DFT results

Compound  System  Theory  Remark  Energy required for removal at the least strongly held site found, any ligands being taken from the surface [eV]
initially bare α-quartz SiO2(0001), closed by siloxane bridges, after adsorbing 7.0 HF per nm²  removal of one surface atom as SiF4(g), 1.44 nm² cell  rev-vdW-DF2//r2SCAN+rVV10  not checked against measurements; a rebuilt layer, which a real surface needn't reach; an upper bound  2.08
initially bare CoSi2(111), ending in a Si-Co-Si trilayer, after adsorbing 24.6 H per nm²  removal of one surface atom as SiH4(g), 1.10 nm^2 surface supercell  rev-vdW-DF2//r2SCAN+rVV10  not checked against measurements; a rebuilt layer, which a real surface needn't reach; an upper bound  -0.18
NH2/NH3-terminated AlN(0001) (3:1, one ligand on every top Al) after HF adsorption at 4.0 nm⁻²  removal of one surface atom as AlF3(g), 1.00 nm^2 surface supercell  HSE06//r2SCAN+rVV10  not checked against measurements; an upper bound; the polar slab has an unscreened field  7.68
Cl-adsorbed Mo(110) (θ = 7.2 Cl/nm², initially adsorbate-free surface)  removal of one surface atom as MoCl5(g), 0.84 nm^2 surface supercell  rev-vdW-DF2//r2SCAN+rVV10  not checked against measurements; an upper bound  10.83
hydroxylated β-Ga2O3(010) (initially 5.8 terminal and 5.8 bridging OH/nm²) with 8.7 OH/nm² replaced by F  removal of one surface atom as GaF3(g), 1.37 nm^2 surface supercell  RPBE//r2SCAN+rVV10  not checked against measurements; a rebuilt layer, which a real surface needn't reach; an upper bound  2.82
I-adsorbed Ag(111) (θ = 10.4 I/nm², initially adsorbate-free surface)  removal of one surface atom as Ag(g), 0.86 nm^2 surface supercell  r2SCAN+rVV10  not checked against measurements; a rebuilt layer, which a real surface needn't reach; an upper bound  3.26
Br-adsorbed Cu(110) (θ = 8.4 Br/nm², initially adsorbate-free surface)  removal of one surface atom as CuBr(g), 0.72 nm^2 surface supercell  r2SCAN+rVV10  not checked against measurements; an upper bound  3.60
Si(100)-(2×1), with one H on each dimer atom, after adsorbing 3.4 HCl per nm²  removal of one surface atom as SiCl3(g), 1.18 nm² cell  RPBE//r2SCAN+rVV10  not checked against measurements; a rebuilt layer, which a real surface needn't reach; an upper bound  2.10
fluorinated (111) facet of bixbyite-structured In2O3 carrying 3.4 bridging fluorine atoms per square nanometer, after taking up 2.3 HF per square nanometer  removal of one surface atom as H2O(g), 1.78 nm^2 surface supercell  RPBE//r2SCAN+rVV10  not checked against measurements; a rebuilt layer, which a real surface needn't reach; an upper bound  0.62
rearranged configuration of the OH-covered amorphous InGaZnO4 surface after exchange of 6.9 OH groups per nm² for F  removal of one surface atom as GaF3(g), 1.16 nm^2 surface supercell  r2SCAN+rVV10  not checked against measurements; an upper bound; one patch of a glass that a learned potential made  6.18
Si0.5Ge0.5(100)-(2×1), with one H on each dimer atom, after replacing 4.9 H per nm² by Cl  removal of one surface atom as GeCl(g), 1.23 nm² cell  RPBE//r2SCAN+rVV10  not checked against measurements; an upper bound; one random arrangement of the alloy  3.77
hydroxylated rutile SnO2(110), with 4.7 terminal OH and 4.7 bridging OH per nm², after adsorbing 3.1 HCl per nm²  removal of one surface atom as H2O(g), 1.29 nm^2 surface supercell  rev-vdW-DF2//r2SCAN+rVV10  not checked against measurements; an upper bound; sensitive to the slab's thickness  0.77